At the TPSS level, tetragonal Cu1 P1 Si1 Zr1 [P4/nmm, tetragonal] shows a calculated E_g of 0.00 eV.